First-principles data

lone Mg adatom on the H-terminated diamond(111) surface, one H per top-layer C atom by PBEsol (remark: the same calculation in r2SCAN+rVV10 missed its lab check on barriers; a barrier under about 0.01 eV isn't resolved) -> E$_{d}$ (hopping, easiest direction) 0.000 eV
polar orthorhombic Pca21 phase of ZrO$_{2}$ in which aluminum replaces 6.25% of the cations, filling consecutive cation planes normal to c one at a time, and 1.56% of the oxygen atoms are removed for charge balance, polar–spacer layer exchange pathway, uniform ferroelectric switching in a Zr$_{30}$Al$_{2}$O$_{63}$ supercell at zero stress by r2SCAN (remark: the same calculation in r2SCAN+rVV10 missed its lab check; real films switch at far lower fields) -> ideal coercive field from the steepest point of the switching energy profile, forward 7.3 MV/cm, backward intrinsic coercive field (maximum-slope estimate from the switching path) 3.0 MV/cm
surface reaction C5H5* + O* → cyclo[CCHCHCHCH]* + OH* over Pt(111) by harmonic transition-state theory on RPBE//rev-vdW-DF2 -> log₁₀(k$_{1}$/s⁻¹), forward step, per site with θ = 1 for each adsorbed reactant, T = 200 °C -3.1, log₁₀(k$_{1}$/s⁻¹), forward step, per site with θ = 1 for each adsorbed reactant, T = 300 °C -0.2, log₁₀(k$_{1}$/s⁻¹), forward step, per site with θ = 1 for each adsorbed reactant, T = 400 °C 1.9, 300 °C reverse rate constant per site at unit coverages, log10(k/s⁻¹) 6.0
O vacancy near the interface of HfO2/SiO2 on Si(001) (model 2), 1.6 Å into a-SiO$_{2}$ from interface 3, where SiO$_{2}$ meets HfO$_{2}$ (second interface), neighbours: 1 Hf, 2 Si by TASK (remark: one site in one model; one charge is only metastable; the same calculation in HSE06 missed its lab check) -> E$_{t}$ − E$_{v}$ (+1/0), Si -2.21 eV
α-cristobalite SiO2(101) with 4.9 single silanols per nm², C atom (in C2H5OSb; bonded to 3 H and C) of the adsorbed product of the step O-Sb(OEt)2* + H → O-Sb(OEt)* + EtOH (earlier: Sb(OEt)3 binds at O-H and loses OEt as EtOH), coverage 0.61 per nm² by HSE06 ΔSCF on r2SCAN+rVV10 geometries (remark: not checked against measurements; the product may have lower forms; less sure, as electrons probably drifted into a level that the hole pulls down) -> core-level C 1s binding-energy shift (relative to C bonded to 3 H and C in gaseous Sb(OEt)3) -0.50 eV
α-aluminum(III) oxide, Rh at the Al position (Rh$_\text{Al}$), charge -1, spin 1/2, about C1 symmetry, nucleus: O with 3 Al at 1.77 to 1.89 Å and 1 Rh at 2.16 Å, 2.16 Å from the atom with the most spin by HSE06 -> ¹⁷O A-tensor eigenvalue of smallest magnitude -62.6 MHz, principal component of A(¹⁷O) with the second-largest magnitude -62.8 MHz, ¹⁷O principal hyperfine coupling constant (largest in magnitude) -105 MHz, A$_{iso}$^core(¹⁷O) 10.2 MHz
rutile tin(IV) oxide, Fe at the Sn position (Fe$_\text{Sn}$), overall spin moment 3 μB when the defect charge is +1, 4 μB when it is 0 by r2SCAN (remark: this method missed its lab check) -> (+1/0) donor level above the valence band 0.47 eV, (+1/0) donor level below the conduction band 1.31 eV
prereaction complex for the ligand exchange WBr5(g) + Al(C2H5)3(g) → W(C2H5)Br4(g) + Al(C2H5)2Br(g), S = 1/2 by r2SCAN-D4//ωB97X-D3(BJ) (remark: not checked against measurements; strong spin-orbit coupling is left out) -> enthalpy at 298 K with respect to the infinitely separated reactants -40.5 kJ mol⁻¹